The (100) surface of Na2PtSe2 [Cmc21] (3.7 Å film) was studied in DFT (PBEsol), where its ionisation energy equals 4.1 eV. Te substituting for I (site 2 of 2) in a sheet of Bi2SSeI2 (1 in 12) was studied in HISS (remark: doubtful), where its ionisation energy equals 6.8 eV. Within r2SCAN meta-GGA, the (110) surface of BaCoTaO5 [C2/c] (thickness t = 10.6 Å) is found to have an ionisation energy of 4.4 eV. A 2D sheet of Ge2Sb2Se5 [P-3m1] (number of layers: 2) was studied in r2SCAN meta-GGA, where its ionisation energy equals 5.0 eV. A 2D sheet of VS2 [Cmce] (1L nanosheet) was studied in mBEEF, where its ionisation energy equals 6.5 eV. Within r2SCAN meta-GGA, the (010) surface of CuPS [Pnma] (thickness t = 3.5 Å) is found to have an ionisation energy of 5.3 eV. Within HSE06+D3(BJ), a sheet of Bi2Sb4Se4Te5 [Cm] (2 layers) (remark: doubtful) is found to have an ionisation energy of 5.0 eV. Within r2SCAN meta-GGA, the (110) surface of CsBeCl3 [C2/m] (thickness t = 20.9 Å) is found to have an ionisation energy of 6.8 eV. Within r2SCAN+D4, the (010) surface of CdHg2SeTe2 [Cmc21] (7.8 Å film) is found to have an ionisation energy of 5.4 eV. The (11-20) surface of K4BeP2 [R-3m] (thickness t = 13.8 Å) was studied in HSE06 hybrid DFT, where its ionisation energy equals 3.0 eV. Within HSE06 hybrid DFT, the (010) surface of CsAuTe2Se [C2/c] (13.2 Å film) is found to have an ionisation energy of 4.4 eV. The (100) surface of ordered ZnS0.8Se0.2 [I-4m2] (thickness t = 7.7 Å) was studied in PBEsol+D3(BJ), where its ionisation energy equals 6.0 eV. The (010) surface of AuTe2Cl [Cm] (thickness t = 8.0 Å) was studied in r2SCAN meta-GGA, where its ionisation energy equals 5.8 eV. Within DFT-LDA, a 2D sheet of ZnSbI [Cmcm] (number of layers: 2) is found to have an ionisation energy of 5.0 eV. The (010) surface of Sr2Bi2O2Te3 [C2/m] (thickness t = 8.5 Å) was studied in HISS+SOC, where its ionisation energy equals 4.7 eV. The (110) surface of ordered PbSe0.5Te0.5 [P2/m] (thickness t = 3.8 Å) was studied in WC, where its ionisation energy equals 4.0 eV.